In4As3Te(101) surface (#121), terminated by half a layer of As, with In beneath
functional: r2SCAN+rVV10
outward relaxation of surface As atoms relative to the slab center: -0.51 Å